First-principles data

According to r2SCAN, with a core hole, the Ho-Mg-Ni compound Ho2MgNi2 (No. 127) (element: Mg) has an average Mg 2p3/2 binding energy (core-hole method) of 48.61 eV and a largest Mg 2p3/2 core-level shift between any two sites of 0.00 eV.
At the r2SCAN, with a core hole level, holmium magnesium phosphide (Ho3Mg2P4) (No. 166) (element: Mg) shows an average Mg 2p3/2 binding energy (core-hole method) of 50.73 eV and a largest Mg 2p3/2 core-level shift between any two sites of 0.00 eV.